Computed values

formula & symmetry & functional & shear modulus [GPa] & Young's modulus [GPa] & Poisson ratio & density [g/cm³] & hydrostatic bulk modulus [GPa] & universal anisotropy index \\
\hline
Co4 Pt1 V1 & P6/mmm, hexagonal & r²SCAN & 94.9 & 245 & 0.29 & 11 & 197 & 0.40 \\
Cl3 Eu3 Li1 O4 Si1 & Pmna, orthorhombic & r²SCAN & 24.9 & 63.8 & 0.28 & 4.95 & 48.3 & 0.26 \\
Ag4 Al1 Sn1 & P4/mmm, tetragonal & r²SCAN & 16.0 & 45.3 & 0.42 & 8.77 & 89.0 & 1.8 \\
Cr1 Cs1 I3 & Pbcn, orthorhombic & r2SCAN+U+rVV10 & 5.6 & 14.9 & 0.33 & 4.80 & 14.9 & 5.2 \\
Cu1 Ir1 Zr4 & I422, tetragonal & r²SCAN & 28.2 & 79.0 & 0.40 & 8.82 & 131 & 0.74 \\
Ba2 Si1 Sn1 Zn2 & P6̄m2, hexagonal & r²SCAN & 29.3 & 71.7 & 0.23 & 5.20 & 43.1 & 0.09 \\
Si1 Te6 Ti1 & C2/m, monoclinic & r2SCAN+rVV10 & 15.8 & 39.2 & 0.24 & 5.96 & 22.8 & 2.2 \\
Bi2 Pt1 Zr6 & P6̄2m, hexagonal & r²SCAN & 58.7 & 151 & 0.28 & 9.40 & 116 & 0.17 \\
ordered Ba₀.₂₅Sr₀.₅Ca₀.₂₅ & Pmm2, orthorhombic & r²SCAN & 5.1 & 13.4 & 0.31 & 2.65 & 11.6 & 9.1 \\
Ho1 Li1 O2 & P2₁/c, monoclinic & r²SCAN & 52.7 & 138 & 0.30 & 6.67 & 109 & 0.66 \\
Ag1 Ca1 Ga1 & Imm2, orthorhombic & r²SCAN & 28.5 & 73.7 & 0.29 & 5.52 & 58.4 & 0.42 \\
BiMnIrO6 & P42nm & r2SCAN+U & 55.3 & 148 & 0.34 & 8.60 & 152 & 2.3 \\
Ag2 O5 Si1 Ti1 & P4/nmm, tetragonal & r²SCAN & 24.2 & 68.2 & 0.41 & 5.39 & 124 & 4.8 \\
Ge2 Sc6 Se1 Te3 & C2/m, monoclinic & r²SCAN & 48.0 & 118 & 0.23 & 5.24 & 73.9 & 0.45 \\
Sr2Pt4Si3 & I-4m2 & r²SCAN & 39.0 & 105 & 0.35 & 9.85 & 117 & 0.44 \\
LaMnSi & P4/nmm & r²SCAN & 40.7 & 99.8 & 0.23 & 5.54 & 58.7 & 0.70 \\